r²SCAN+rVV10 gives 4H-SiC(0001), with one H on each top Si atom, after replacing 3.1 H per nm² by F (A = 0.98 nm² per surface cell) (remark: from a provisional projection; on the hexagonally stacked one of this polytype's two terraces) a F-Si ICOHP (avg.), added F attached to 1 Si of -8.68 eV and a mean BO(F–Si) by ICOBI, added F bonded to 1 Si of 0.66.

PBEsol + Boltzmann transport gives fcc Rh(100) with one surface Rh vacancy per cell (surface cell area 116 Å²) (remark: the same calculation in r2SCAN missed its lab check) a complement of the specularity parameter, 1 - p (0 for specular scattering) of 0.611, a surface-scattering contribution to the resistivity–thickness product per surface, thick-film limit of 4.09 μΩ cm nm, a diffuse scattering cross section per defect of 26.6 Å² and a Δ(ρt) relative to the clean surface, per defect per nm² of 1.78 μΩ cm nm.